EuMn2P2 [No. 164] by DFT-r2SCAN → volume 19.9 Å³/atom
Sc4NiPdCu2 [R-3m] by DFT-r2SCAN → volume 16.8 Å³/atom
Ce3Ni2Ga2 [No. 57] by DFT-r2SCAN → volume 20.9 Å³/atom
CsNpNbO6 [No. 74] by r2SCAN+U → volume 17.2 Å³/atom